Computed values

| formula | space group | system | method | result | experiment |
|---|---|---|---|---|---|
| MgLiSn intermetallic | No. 216 | - | MS2 | DOS near EF (about ±0.2 eV) 0.419 states/eV per atom; average Fermi velocity 8.507 10⁵ m/s | - |
| RuIr intermetallic | No. 123 | - | PBEsol | lattice parameter a 2.683 Å; unit cell dimension c 3.805 Å; mass per unit volume 17.79 g cm⁻³; mean distance to the closest neighbouring atom 2.683 Å | - |
| ordered PbTi0.5Zr0.5O3 | No. 123 | - | PBEsol | volume per atom 13 Å³/atom | - |
| Nb5MoC3As3 | No. 156 | - | r²SCAN | DOS near EF (about ±0.4 eV) 0.518 states/eV per atom | - |
| ordered Mg0.5Zn0.5O | No. 166 | - | HSE06@PBE | calculated band gap 4.5 eV | Mg0.5Zn0.5O (alloy): band gap = 4.5 eV (film, metastable solid solution) |
| rubidium silver telluride Rb5AgTe3 | No. 189 | with the lattice vectors of K5AgTe3 | HSE06@PBE | calculated band gap 1.9 eV | - |
| copper zinc tin sulfide Cu2ZnSnS4 | No. 82 | uniaxially strained by +0.5% along [001] | PBEsol | E_strained − E_unstrained 0.064 meV per atom; σ (uniaxial, tension positive) 0.262 GPa | - |
| BN | - | sheet, -0.75% biaxial strain in its plane | PBE | calculated minimum direct band gap 4.725 eV | - |